Computed values

[optB88-vdW//rev-vdW-DF2] H2 adsorbed on Si-terminated PtSi(011) (axes b < a < c) precovered with 15.8 Si per nm², periodic surface cell of 1.58 square nanometres (remark: the same calculation in rev-vdW-DF2 missed its lab check on clean surfaces; the search may have missed a lower arrangement of the layer): adsorption energy (negative if bound) = -0.09 eV
[r²SCAN-D4//ωB97X-D3(BJ)] gas-phase reaction Rh(Me-amd)(CO)2 + Cl → Rh(CH3NC(CH2)NCH3)(CO)2 + HCl, Me-amd: N,N'-dimethylacetamidinate (remark: the same calculation in ωB97M-V missed its lab check on transition metals' reaction enthalpies): reaction enthalpy at 298 K = -50.4 kJ/mol
[RPBE//r²SCAN+rVV10] hydroxylated monoclinic HfO2(-111), with 2.3 terminal OH and 2.3 bridging OH per nm², reaction O-H* + O-SiH2(NEt2)* → (O)2SiH2* + HNEt2 (later ligand exchange; following O-H* + SiH2(NEt2)2 → O-SiH2(NEt2)* + HNEt2; the grafted Si is bonded to one O of the surface), 1.31 nm² cell (remark: not checked against measurements; other bonds change too): reaction energy (to the separated products) = -0.19 eV, reaction energy (to the adsorbed products, before desorption) = 0.25 eV, desorption energy of the gaseous product = -0.45 eV
[HSE06 on r²SCAN geometries] β-Ga2O3 (C2/m) with 8.33% Ta occupancy of the Ga sublattice (N_Ta = 3.2×10²¹ cm⁻³), charge-neutral periodic doping, site bonded to 6 oxygen atoms, cell fixed to the undoped r2SCAN lattice, dopant site symmetry m, no spin-orbit interaction (remark: not checked against measurements): calculated band gap of the undoped host = 4.151 eV
[HSE06] monoclinic ZrO2 [P2_1/c, no. 14], N–Si defect pair (N_{O}–Si_{Zr}), ground-state structure at each charge state q (remark: the supercell may bias an open shell's anisotropy; its two charges lie on unlike sites or axes; a charge isn't stable at this strain; not checked against measurements): transition level above the valence band top at a hydrostatic volume change of -1.5% (+2/-1) = 2.290 eV, transition level above the valence band top at +2% biaxial strain in the (001) plane (+2/-1) = 2.309 eV, transition level above the valence band top at +1% strain under uniaxial stress along [100] (+2/-1) = 2.260 eV
[optB88-vdW//rev-vdW-DF2] SiH2Cl* on Ni/Si-terminated NiSi(111) bearing 0.6 pre-adsorbed 1,4-diisopropyl-1,4-diazabutadiene (iPr-dad) molecules per nm², 1.54 nm² cell, iPr-dad: 1,4-diisopropyl-1,4-diazabutadiene (remark: the same calculation in rev-vdW-DF2 missed its lab check on clean surfaces): formation energy (against SiH4(g), HCl(g) and H2(g)) = -1.92 eV
[CCSD(T) with measured sublimation enthalpies and rev-vdW-DF2's formation energy of the solid] reaction 3 Al(C2H5)3(g) + 2 NiCp(NO)(g) → Ni2Al3(s) + 2 CH2CHCHCH2(g) + 6 C2H4(g) + 3 C2H6(g) + 2 CO(g) + 1/2 H2(g) + N2(g): reaction enthalpy at 298 K = -3.63 eV
[DD-r²SCAN] tetragonal TiSrO3, Zn at the Ti position, spin state with total moment 0 μB for defect charge 0 and 1 μB for defect charge -1 (remark: one charge is never the lowest (negative U); one vibration describes it poorly; depends on the cell's size; may include a distortion of the host itself; such barriers missed their lab check, and real ones can be far lower): classical capture barrier from the configuration-coordinate curves (hole capture at charge -1) = 0.41 eV
[ωB97X-D3(BJ)] TS of the protolysis WOFI3(g) + HI(g) → WOI4(g) + HF(g), reaction path with spin multiplicity 1: magnitude of the imaginary frequency = 695 cm-1, total Hirshfeld charge on the first reactant's atoms = -0.12 e
[r²SCAN+rVV10] polar Pca2₁ phase of Hf0.5Zr0.5O2 with 12.5 cat.% La and compensating vacancies on 3.12% of O sites, in-plane lattice fixed to the polar phase's (111) plane at 0% biaxial strain, most stable orientation of this phase, one Hf14Zr14La4O62 special quasirandom structure (remark: not checked against measurements): calculated band gap (counting any defect levels) = 4.2 eV
[r²SCAN on HSE06 geometries] wurtzite GaN [P6_3mc, no. 186], Ge–Li defect pair (Ge_{Ga}–Li_{Ga}), charge +1, spin 1, about C1 symmetry, nucleus: Ga with 4 N at 1.93 to 1.95 Å, 1.95 Å from the atom with the most spin: quadrupole coupling eQVzz/h of ⁶⁹Ga = 13.1 MHz, net spin on the atom (in its Voronoi cell) = -0.006 electrons
[PBEsol + non-self-consistent spin-orbit coupling on rescaled r²SCAN geometries] hexagonal IrAl3 [P6_3/mmc, no. 194], freestanding 0.39-nm-thick (0001)-oriented thin film, conduction along [1-100] at 300 K, slab of 3 atomic layers cleaved to leave Al 1.32 Å above the underlying Al/Ir plane on each face (remark: not checked against measurements; run without spin, though it may be magnetic): ballistic conductance per width (Fermi level shifted by -0.2 eV) = 2.22 G₀/nm, ballistic conductance per width (Fermi level shifted by -0.1 eV) = 2.41 G₀/nm, ballistic conductance per width (Fermi level shifted by +0.1 eV) = 4.25 G₀/nm, ballistic conductance per width (Fermi level shifted by +0.2 eV) = 4.17 G₀/nm
[LAK on r²SCAN geometries] indium zinc oxide (amorphous, 1 In per 5 Zn), Zn atom (bonded to 4 O at 1.92 to 1.98 Å) (the higher in coupling of 2 such), pristine, quenched model 3 (remark: such values missed their lab check; a learned potential made the glass): quadrupole coupling C_Q of ⁶⁷Zn = 13.3 MHz
[r²SCAN+rVV10] α-cristobalite SiO2(101) surface with 4.9 single silanol groups/nm², reaction O-W(NtBu)2(NMe2)* + H → O-W(NtBu)2* + HNMe2 (ligand's removal by a hydrogen atom; following O-H* + W(NtBu)2(NMe2)2 → O-W(NtBu)2(NMe2)* + HNMe2; the grafted W is bonded to one O of the surface), computational cell spanning 1.63 nm^2 (remark: not checked against measurements): reaction energy (from the separated reactants to the separated products) = -0.25 eV, reaction energy (from the separated reactants to the adsorbed products, before desorption) = -1.75 eV, desorption energy of the gaseous product = 1.49 eV
[GGA-PBEsol] cubic TiN [Fm-3m, no. 225], Ta randomly substituted for Ti, 12.0 defects per 100 lattice sites, i.e. 24% of the Ti sublattice: typical distance from Ta to the nearest Ta = 3.02 Å, typical distance from Ta to the nearest Ti = 2.99 Å, typical distance from Ta to the nearest N = 2.13 Å, typical distance from Ti to the nearest Ti = 2.96 Å, typical distance from Ti to the nearest N = 2.09 Å, typical distance from N to the nearest N = 2.97 Å
[r²SCAN+rVV10] bare Mo(110) surface, band of the umbrella of CH3 bonded to three Mo (mixed with the antisymmetric deformation of CH3 bonded to three Mo; one mode per cell) at the reacting site before the step Me* + H* → CH4 (earlier: CH4 dissociates at a bond to H), slab model with a cell area of 1.1 nm² (remark: not checked against measurements): infrared intensity (per cell, field normal to the surface) = 20 km/mol